At the r²SCAN+rVV10 level, C<sub>3</sub>H<sub>9</sub>Cl<sub>2</sub>CuNO<sub>2</sub> in #14 shows an energy above hull of 152 meV/atom, a cohesive energy of 3.95 eV/atom and a density of 1.99 g/cm³.